{"formula": "wurtzite AlN", "sg": "#186", "case": "Hf_Al-Si_Al, charge +1, spin 1/2, about C1 symmetry, nucleus: Al with 4 N at 1.87 to 1.90 Å, 3.03 Å from the atom with the most spin", "xc": "PBEsol on HSE06 geometries", "remark": "sensitive to the k-mesh; the isotropic part lacks core polarization", "isotropic ²⁷Al HFCC [MHz]": 47.2, "²⁷Al dipolar hyperfine coupling b (A_∥ = a_iso + 2b) [MHz]": -0.30}
{"formula": "α-Al2O3", "sg": "#167", "case": "Ge_Al-Hf_Al, charge +1, spin 1/2, about C3 symmetry, nucleus: Al with 6 O at 1.83 to 1.98 Å, 3.4 Å from the atom with the most spin, mean of 3 alike", "xc": "r²SCAN on HSE06 geometries", "remark": "this charge is never the stable one; the isotropic part lacks core polarization", "isotropic ²⁷Al HFCC [MHz]": 4.98, "²⁷Al dipolar hyperfine coupling b (A_∥ = a_iso + 2b) [MHz]": 0.69}